Q: What does HSE06 give for FeLaN2 (space group I-42d)?
A: The mean AM spin splitting at the HSE06 level is 0.069 eV.

Q: What does HSE06 give for CsAg2F5 (space group C2/c)?
A: The mean AM spin splitting at the HSE06 level is 0.044 eV.

Task: estimate the HSE06 result for BrHMn3Te2 (space group P2221).
Answer: mean AM spin splitting at the HSE06 level 0.228 eV

Q: What does a test of r2SCAN's magnetic order (no splitting calculated) give for CrS3Y (space group R3c)?
A: The mean AM spin splitting at the HSE06 level is 0.000 eV.

Task: estimate the a study of an altermagnet's splitting in HSE06 (with r2SCAN+U's k-mesh correction) result for sodium manganese dioxide (space group I41/amd) (remark: from a coarse k-mesh).
Answer: mean AM spin splitting at the HSE06 level 0.081 eV

Task: estimate the HSE06 result for perovskite yttrium chromite.
Answer: mean AM spin splitting at the HSE06 level 0.022 eV

Q: What does HSE06 give for BiF2O3Ru (space group C2/c)?
A: The mean AM spin splitting at the HSE06 level is 0.219 eV.

Q: What does a study of an altermagnet's splitting in HSE06 (with r2SCAN+U's k-mesh correction) give for DyVO3 (space group Pnma) (remark: from a coarse k-mesh)?
A: The mean AM spin splitting at the HSE06 level is 0.015 eV.

Task: estimate the a test of r2SCAN+U's magnetic order (no splitting calculated) result for Ni2O4Pt (space group Imma) (remark: not an altermagnet).
Answer: mean AM spin splitting at the HSE06 level 0.000 eV

Q: What does a test of r2SCAN's magnetic order (no splitting calculated) give for AlO4Ru (space group P21/c) (remark: not an altermagnet)?
A: The mean AM spin splitting at the HSE06 level is 0.000 eV.

Task: estimate the HSE06 result for GdFeO3-type lanthanum titanium trioxide.
Answer: mean AM spin splitting at the HSE06 level 0.009 eV

Task: estimate the a test of r2SCAN+U's magnetic order (no splitting calculated) result for O4TcV (space group I41md) (remark: not an altermagnet).
Answer: mean AM spin splitting at the HSE06 level 0.000 eV

Task: estimate the a test of r2SCAN+rVV10's magnetic order (no splitting calculated) result for Br3HMn4Te2 (space group P3m1) (remark: not an altermagnet).
Answer: mean AM spin splitting at the HSE06 level 0.000 eV

Q: What does a test of r2SCAN+U's magnetic order (no splitting calculated) give for Gd2O7V2 (space group P-1) (remark: not an altermagnet)?
A: The mean AM spin splitting at the HSE06 level is 0.000 eV.

Task: estimate the HSE06 result for F3Li6Mn2O5 (space group Cc).
Answer: mean AM spin splitting at the HSE06 level 0.469 eV

Q: What does HSE06 give for Ca2FeNbO6 (space group C2/c)?
A: The mean AM spin splitting at the HSE06 level is 0.119 eV.

Task: estimate the HSE06 result for CuNiO2 (space group C2/m).
Answer: mean AM spin splitting at the HSE06 level 0.035 eV

Q: What does a test of r2SCAN+rVV10's magnetic order (no splitting calculated) give for CsSe2V (space group I4122) (remark: not an altermagnet, but too close in energy to one to be ranked)?
A: The mean AM spin splitting at the HSE06 level is 0.000 eV.

Task: estimate the HSE06 result for LiO3Ru (space group R3c).
Answer: mean AM spin splitting at the HSE06 level 0.085 eV

Q: What does HSE06 give for F6FeMn2 (space group P42/mnm)?
A: The mean AM spin splitting at the HSE06 level is 0.024 eV.

Q: What does a test of r2SCAN's magnetic order (no splitting calculated) give for BMoO3 (space group R-3c) (remark: not an altermagnet)?
A: The mean AM spin splitting at the HSE06 level is 0.000 eV.

Task: estimate the HSE06 result for copper(II) oxide (space group Pbcm).
Answer: mean AM spin splitting at the HSE06 level 0.018 eV

Q: What does a study of an altermagnet's splitting in HSE06 (with r2SCAN+U's k-mesh correction) give for CuBeO2 (space group P-4m2) (remark: from a coarse k-mesh)?
A: The mean AM spin splitting at the HSE06 level is 0.387 eV.

Q: What does HSE06 give for YMn2CmO3Se2 (space group C222)?
A: The mean AM spin splitting at the HSE06 level is 0.079 eV.